r²SCAN molecular dynamics run on AlAs (aluminum arsenide) (space group F-43m), struck Al lattice atom, [-1 -0.72 0.65] recoil in a 144-atom cell at 0 K, 4-fold As coordination, launched 11° from the vector to a bonded neighbour, initial line of flight passing 0.5 Å from the As atom 2.4 Å ahead finished: maximum displacement of the primary knock-on atom after a recoil of 6.91 eV = 0.93 Å, maximum displacement of the primary knock-on atom after a recoil of 8.29 eV = 1.05 Å, maximum displacement of the primary knock-on atom after a recoil of 9.95 eV = 1.16 Å, maximum displacement of the primary knock-on atom after a recoil of 11.9 eV = 1.27 Å, maximum displacement of the primary knock-on atom after a recoil of 14.3 eV = 2.23 Å, maximum displacement of the primary knock-on atom after a recoil of 17.2 eV = 1.97 Å
r²SCAN molecular dynamics run on WSe2, recoiling Se atom, 2H polytype, bonded to 3 W, 150-atom cell at 0 K, at r2SCAN+rVV10's lattice, kicked about 3° off [000-1], 128° from pointing at a bonded neighbour, on a line that passes 0.2 Å from the W atom 4.9 Å ahead finished: maximum displacement of the primary knock-on atom after a recoil of 20.6 eV = 2.99 Å, maximum displacement of the primary knock-on atom after a recoil of 24.8 eV = 3.12 Å, maximum displacement of the primary knock-on atom after a recoil of 29.7 eV = 3.23 Å, maximum displacement of the primary knock-on atom after a recoil of 35.7 eV = 3.34 Å, maximum displacement of the primary knock-on atom after a recoil of 42.8 eV = 3.44 Å, maximum displacement of the primary knock-on atom after a recoil of 46.9 eV = 3.48 Å
r²SCAN molecular dynamics run on AlN (aluminum nitride) (space group P6_3mc), struck Al lattice atom, WZ, 4 bonds to N, 192-atom cell, 0 K, knock-on ≈3° off [10-10], 59° from head-on with a bonded atom, impact parameter b = 0.5 Å to N 3.6 Å ahead finished: maximum displacement of the primary knock-on atom after a recoil of 97.2 eV = 5.07 Å, maximum displacement of the primary knock-on atom after a recoil of 106 eV = 5.35 Å
r²SCAN molecular dynamics run on Si2N2O (disilicon dinitride oxide), struck Si lattice atom, sinoite structure with axes ordered c < b < a, struck atom with 3 N and 1 O neighbours, 200-atom supercell at 0 K, kicked along [-0.32 1 -0.84], 36° from pointing at a bonded neighbour, on a path that misses the O atom 3.6 Å ahead by 1.0 Å finished: maximum displacement of the primary knock-on atom after a recoil of 74 eV = 5.48 Å, maximum displacement of the primary knock-on atom after a recoil of 88.7 eV = 6.25 Å, maximum displacement of the primary knock-on atom after a recoil of 97.2 eV = 6.60 Å, maximum displacement of the primary knock-on atom after a recoil of 106 eV = 6.86 Å